Computed values

## perovskite compound SrTiO<sub>3</sub>, (001) film at +3% biaxial strain, space group Ima2, pseudocubic axes a ≤ b
GGA-PBEsol results
remark: not checked against measurements; the cell is polar, so this may be a frozen ferroelectric's response; omits the quantum motion that keeps real SrTiO3 non-polar
ionic polarization from formal charges: 31.9 μC/cm²

## perovskite-type CaTiO<sub>3</sub> with 2 Y on the Ti sublattice and 1 vacancy on the O sublattice per 8 formula units, stress-free P1 cell, most stable ordering found, pseudocubic frame with a ≤ b ≤ c
GGA-PBEsol results
remark: not checked against measurements; the cell is polar, so this may be a frozen ferroelectric's response; includes local shifts around the defects
ionic polarization from formal charges: 21.1 μC/cm²

## TiO<sub>2</sub> in the rutile structure with Hf occupying 1 of the Ti sites in 8 formula units, +2% biaxially strained (110) layer, C2/m symmetry, axes in the ideal rutile setting, a ≤ b
r2SCAN+rVV10 results
remark: not checked against measurements; functionals disagree on whether it's polar; for one orientation of the dopants; its symmetry isn't settled; undoped rutile TiO2 comes out much too soft; includes local shifts around the defects
ionic polarization from formal charges: 0.0 μC/cm²

## rutile TiO<sub>2</sub> codoped with 1 In_Ti and 1 P_Ti per 8 f.u., most stable configuration found, cell and ions fully relaxed, Cm symmetry, ideal rutile axes (a ≤ b)
GGA-PBEsol results
remark: not checked against measurements; the cell is polar, so this may be a frozen ferroelectric's response; undoped rutile TiO2 comes out much too soft; includes local shifts around the defects
ionic polarization from formal charges: 22.1 μC/cm²

## Ruddlesden-Popper-type Sr<sub>2</sub>TiO<sub>4</sub>, (001) film, +2% epitaxial strain, I4/mmm phase, ideal RP cell axes, a ≤ b
LDA results
remark: not checked against measurements; functionals disagree on whether it's polar
ionic polarization from formal charges: 0.0 μC/cm²

## rutile TiO<sub>2</sub> codoped with 1 Al_Ti and 1 Ta_Ti per 8 f.u., most stable structure found, monoclinic Cm, (110) film epitaxially constrained to MoO<sub>2</sub>, axes referred to ideal rutile with a ≤ b
LDA results
remark: not checked against measurements; for one orientation of the dopants; the cell is polar, so this may be a frozen ferroelectric's response; undoped rutile TiO2 comes out much too soft; includes local shifts around the defects
ionic polarization from formal charges: 3.5 μC/cm²

## TiO<sub>2</sub> in the rutile structure with Sn occupying 1 of the Ti sites in 8 formula units, (001) film biaxially strained by +2%, P1 structure, indexed on the parent rutile cell with a ≤ b
r2SCAN+rVV10 results
remark: not checked against measurements; functionals disagree on whether it's polar; the cell is polar, so this may be a frozen ferroelectric's response; undoped rutile TiO2 comes out much too soft; includes local shifts around the defects
ionic polarization from formal charges: 3.4 μC/cm²

## rutile-based superlattice of TiO<sub>2</sub> and HfO<sub>2</sub> layered parallel to the (100) plane, period of 2 + 2 cation planes, relaxed to zero stress, Pc symmetry, axes referred to ideal rutile
GGA-PBEsol results
remark: not checked against measurements; the cell is polar, so this may be a frozen ferroelectric's response; undoped rutile TiO2 comes out much too soft
ionic polarization from formal charges: 21.8 μC/cm²

## perovskite SrTiO<sub>3</sub>:Zr (1 Zr_Ti per 4 f.u.), film orientation: (001), biaxial strain: -3%, SG: P4, axes: pseudocubic, a ≤ b
LDA results
remark: not checked against measurements; for one orientation of the dopants; the cell is polar, so this may be a frozen ferroelectric's response; omits the quantum motion that keeps real SrTiO3 non-polar; includes local shifts around the defects
ionic polarization from formal charges: 12.8 μC/cm²

## perovskite SrTiO3, (001) film clamped to the lattice of SrIrO3, space group Ima2, pseudocubic axes a ≤ b
GGA-PBEsol results
remark: not checked against measurements; the cell is polar, so this may be a frozen ferroelectric's response; omits the quantum motion that keeps real SrTiO3 non-polar
ionic polarization from formal charges: 18.6 μC/cm²

## perovskite-type SrTiO<sub>3</sub> in which yttrium replaces 1 of the strontium atoms and aluminum replaces 1 of the titanium atoms in 8 formula units, single SQS, zero stress, space group P1, pseudocubic axes with a ≤ b ≤ c
GGA-PBEsol results
remark: not checked against measurements; the cell is polar, so this may be a frozen ferroelectric's response; omits the quantum motion that keeps real SrTiO3 non-polar; includes local shifts around the defects
ionic polarization from formal charges: 12.4 μC/cm²

## rutile TiO2 with 1 Er for Ti and 1 interstitial H in 8 formula units, lowest arrangement found, stress-free, space group P1, the ideal rutile cell's axes a ≤ b
GGA-PBEsol results
remark: not checked against measurements; the cell is polar, so this may be a frozen ferroelectric's response; undoped rutile TiO2 comes out much too soft; includes local shifts around the defects
ionic polarization from formal charges: 16.5 μC/cm²

## perovskite SrTiO<sub>3</sub>:Ca (4 Ca_Sr per 8 f.u.), (110) layer, ε<sub>biaxial</sub> = +2%, one quasi-random configuration, SG P1, pseudocubic setting with a ≤ b
GGA-PBEsol results
remark: not checked against measurements; the perovskite cell's tilts and polarity may come from its cation order; for one orientation of the dopants; the cell is polar, so this may be a frozen ferroelectric's response; omits the quantum motion that keeps real SrTiO3 non-polar; includes local shifts around the defects
ionic polarization from formal charges: 33.1 μC/cm²

## TiO<sub>2</sub> in the rutile structure with Sn occupying 1 of the Ti sites in 8 formula units, (110)-oriented film, in-plane lattice fixed to that of RuO<sub>2</sub>, space group Cm (No. 8), axes as in undistorted rutile, chosen so that a ≤ b
GGA-PBEsol results
remark: not checked against measurements; functionals disagree on whether it's polar; the cell is polar, so this may be a frozen ferroelectric's response; undoped rutile TiO2 comes out much too soft; includes local shifts around the defects
ionic polarization from formal charges: 2.9 μC/cm²

## (Zn, Nb) co-doped SrTiO<sub>3</sub> perovskite (1 Zn and 2 Nb on Ti sites per 8 f.u.), stress-free P4 cell, most stable ordering found, pseudocubic frame with a ≤ b ≤ c
LDA results
remark: not checked against measurements; functionals give different space groups; the cell is polar, so this may be a frozen ferroelectric's response; omits the quantum motion that keeps real SrTiO3 non-polar; includes local shifts around the defects
ionic polarization from formal charges: 4.4 μC/cm²

## perovskite-type SrTiO<sub>3</sub> in which niobium replaces 1 of the titanium atoms and nitrogen replaces 1 of the oxygen atoms in 4 formula units, stress-free P4 cell, most stable ordering found, pseudocubic frame with a ≤ b ≤ c
r2SCAN+rVV10 results
remark: not checked against measurements; functionals disagree on whether it's polar; the cell is polar, so this may be a frozen ferroelectric's response; omits the quantum motion that keeps real SrTiO3 non-polar; includes local shifts around the defects
ionic polarization from formal charges: 20.6 μC/cm²

## anatase (TiO<sub>2</sub>)_8 containing 1 substitutional Zr at Ti positions, (001) film at +2% biaxial strain, space group P2, the ideal anatase cell's axes a ≤ b
r2SCAN+rVV10 results
remark: not checked against measurements; the cell is polar, so this may be a frozen ferroelectric's response; includes local shifts around the defects
ionic polarization from formal charges: 2.2 μC/cm²

## a (110) superlattice of perovskite SrTiO3 and BaZrO3, 3 and 1 cation planes in turn, stress-free, space group Pmc21, pseudocubic axes a ≤ b
GGA-PBEsol results
remark: not checked against measurements; the cell is polar, so this may be a frozen ferroelectric's response; its symmetry isn't settled; omits the quantum motion that keeps real SrTiO3 non-polar
ionic polarization from formal charges: 20.5 μC/cm²

## Al-doped rutile TiO<sub>2</sub> with 1 Al replacing Ti and 1 interstitial H per 8 formula units, minimum-energy arrangement among those tried, (110) film, biaxial in-plane strain = -2%, P1, ideal rutile coordinate system with a ≤ b
GGA-PBEsol results
remark: not checked against measurements; the cell is polar, so this may be a frozen ferroelectric's response; undoped rutile TiO2 comes out much too soft; includes local shifts around the defects
ionic polarization from formal charges: 15.5 μC/cm²

## TiO<sub>2</sub> in the rutile structure with Zr occupying 1 of the Ti sites in 8 formula units, C2 phase, (110) film epitaxially constrained to the RuO<sub>2</sub> lattice, ideal rutile frame with a ≤ b
LDA results
remark: not checked against measurements; functionals give different space groups; for one orientation of the dopants; the cell is polar, so this may be a frozen ferroelectric's response; undoped rutile TiO2 comes out much too soft; includes local shifts around the defects
ionic polarization from formal charges: 4.1 μC/cm²

## perovskite SrTiO<sub>3</sub>:Ge (1 Ge_Ti per 8 f.u.), R-3, cell relaxed at zero pressure, pseudocubic frame with a ≤ b ≤ c
r2SCAN+rVV10 results
remark: not checked against measurements; functionals disagree on whether it's polar; its symmetry isn't settled; omits the quantum motion that keeps real SrTiO3 non-polar; includes local shifts around the defects
ionic polarization from formal charges: 0.0 μC/cm²

## Al-doped rutile TiO<sub>2</sub> with 1 Al replacing Ti and 1 interstitial Li per 8 formula units, lowest-energy configuration found, relaxed to zero stress, space group P1, parent rutile axes with a ≤ b
GGA-PBEsol results
remark: not checked against measurements; the cell is polar, so this may be a frozen ferroelectric's response; undoped rutile TiO2 comes out much too soft; includes local shifts around the defects
ionic polarization from formal charges: 6.4 μC/cm²

## perovskite BaTiO<sub>3</sub>:Ca (7 Ca_Ba per 8 f.u.), unstressed Pm structure, one quasi-random configuration, a ≤ b ≤ c in pseudocubic notation
r2SCAN+rVV10 results
remark: not checked against measurements; the cell is polar, so this may be a frozen ferroelectric's response; includes local shifts around the defects
ionic polarization from formal charges: 30.2 μC/cm²

## perovskite compound BaTiO<sub>3</sub>, (001) film coherently strained to SrRuO<sub>3</sub>, space group P4mm, pseudocubic axes with a ≤ b
LDA results
remark: not checked against measurements; the cell is polar, so this may be a frozen ferroelectric's response
ionic polarization from formal charges: 23.4 μC/cm²